DFT results

amorphous HfO2 with 6.7 OH per nm², reaction [C6H6N]* + Hf(OtBu)4 → OtBu* + [C6H6N]Hf(OtBu)3 (Hf(OtBu)4 = tetrakis(tert-butoxo)hafnium) at a full inhibitor layer of aniline (bound by aniline + OH* → C6H6N* + H2O; 4.2 per nm²), less one molecule per cell,, 1.19 nm² cell; optB88-vdW//r2SCAN+rVV10 (remark: not checked against measurements; one patch of a glass that a learned potential made); E(adsorbed products) − E(separated reactants) 0.24 eV; reaction energy from the separated reactants to the separated products 0.15 eV
clean Mo(110), reaction Mo(PhEt)2 → Mo(PhEt)* + PhEt* (Mo(PhEt)2 = bis(ethylbenzene)molybdenum) at a full inhibitor layer of bis(dimethylamino)dimethylsilane (bound by SiMe2(NMe2)2 → SiC6H17N2* + ½ H2; 2.0 per nm²), 1.54 nm² surface unit cell; r2SCAN+rVV10 (remark: not checked against measurements; a structure isn't fully relaxed; the inhibitors move aside, over an unknown barrier); E(adsorbed products) − E(separated reactants) -0.93 eV
reaction cyclo[C(CH3)CH2CH2CHCH]* → MeCpH* + H* on Rh(211), MeCpH: 1-methylcyclopentadiene; rev-vdW-DF2 (remark: not checked against measurements); reaction energy at infinite separation of the adsorbed species -0.48 eV
fragmentation of adsorbed CCCCC into CCC and C2 adspecies on Si-terminated TiSi2(111), Strukturbericht C54; optB88-vdW//rev-vdW-DF2 (remark: not checked against measurements; the surface itself rearranges); reaction energy at infinite separation of the adsorbed species 0.50 eV
methylated amorphous SiO2 (a model of SiOCH), with 2.8 Si-CH3 and 1.4 OH per nm², reaction [C4H7O2]* + Ru(tmm)(CO)3 → [C4H7O2]Ru(tmm)(CO)2* + CO (Ru(tmm)(CO)3 = tricarbonyl(trimethylenemethane)ruthenium) at a full inhibitor layer of butanoic acid (bound by nPrCOOH + OH* → C4H7O2* + H2O; 0.7 per nm²), 1.45 nm² cell; HSE06-D3(BJ)//r2SCAN+rVV10 (remark: not checked against measurements; one patch of a glass that a learned potential made; the slab may have a lower form); E(adsorbed products) − E(separated reactants) 0.80 eV; reaction energy from the separated reactants to the separated products 1.01 eV
CH3C(C)CHC(CH3)CHO(ads) → CH3C(C)CHC(CH3)CO(ads) + H(ads) on the Ru(0001) surface; rev-vdW-DF2 (remark: not checked against measurements); reaction energy at infinite separation of the adsorbed species -0.69 eV
Al(CH3)3_ads + WF6_ads → Al(CH3)3F_ads + WF5_ads over W(110); rev-vdW-DF2 (remark: this method puts whole depositions too far uphill; an adsorbed state has a lower form, perhaps behind a barrier; a pose with a barely broken bond is lower); reaction energy at infinite separation of the adsorbed species -1.82 eV
the reaction SiBr3N(CH3)2* → SiBr2N(CH3)2* + Br* on Si-terminated NbSi2(10-12); rev-vdW-DF2 (remark: not checked against measurements); reaction energy at infinite separation of the adsorbed species -1.71 eV